Calculated properties

compound  symmetry  case  theory  remark  formation energy [eV]
TaPd9Sb2  P4/mmm  neutral tantalum-on-palladium antisite (TaPd) (site 4 of 4), 24-site supercell, all Δμ = 0 relative to the elemental phases  r2SCAN+SOC  doubtful: it includes the strain energy of another functional's geometry  0.81
FePSe  P21/c  neutral P vacancy, 48-atom cell, from the pure elements  DFT (PBEsol)  doubtful  3.24
ScBi2S4Br  C2/m  neutral sulfur-on-bromine antisite (SBr), 48-site supercell, all Δμ = 0 relative to the elemental phases  MACE-MPA-0 (machine-learned potential)  -  2.04
Au3Ag12In  P4/mmm  neutral Ag vacancy (site 5 of 5), 32-atom cell, from the pure elements  DFT (PBEsol)  -  0.77
Mo2S3Te  P2/m  neutral sulfur-site vacancy (VS) (site 3 of 3), 24-site supercell, all Δμ = 0 relative to the elemental phases  r2SCAN+D3(BJ)+SOC  -  3.34
SnGe12Si  R3m  neutral Ge vacancy (site 9 of 12), 42-atom cell, from the pure elements  SG4  doubtful: it includes the strain energy of another functional's geometry  2.41
La5YAs6  C2/m  neutral arsenic-site vacancy (VAs) (site 2 of 2), 36-site supercell, all Δμ = 0 relative to the elemental phases  r2SCAN+SOC  doubtful: it includes the strain energy of another functional's geometry  3.74
K6MnTe4  P63mc  neutral Te vacancy (8-fold site), 44-atom cell, from the pure elements  HSE06 hybrid DFT  doubtful: it includes the strain energy of another functional's geometry  4.11
Cu3Zn  C2/m  neutral copper-on-zinc antisite (CuZn), zinc-rich, 32 atoms/cell  r2SCAN+D3(BJ)-ATM  -  0.42
Mn5FeGe3  P63/mcm  neutral Fe vacancy, 36-atom cell, from the pure elements  r2SCAN meta-GGA  -  0.14
NaIn2BiI6  R3  neutral Na-on-In antisite (site 1 of 2), 30-atom cell, from the pure elements  SevenNet-0 (machine-learned potential)  -  -1.48
Cd2SSe  Cm  neutral Li interstitial, 32-atom cell, from the pure elements  vdW-DF3-opt2  doubtful: it includes the strain energy of another functional's geometry  -0.37
Sr3Gd4O9  R3  neutral Sr vacancy (site 1 of 3), 32-atom cell, from the pure elements  r2SCAN meta-GGA  -  8.17
Sr2B2S5  P1  neutral strontium-site vacancy (VSr) (10-fold site), 36-site supercell, all Δμ = 0 relative to the elemental phases  r2SCAN+D3(BJ)  doubtful  7.86
tetragonal GeS2  I-42d  neutral Xe interstitial, 30-atom cell, Ge-rich  DFT (PBEsol)  -  2.88
MgTi2FeIr2Ga2  P-4m2  neutral Ti-on-Ir antisite (8-fold site), 32-atom cell, from the pure elements  DFT (PBEsol)  -  2.27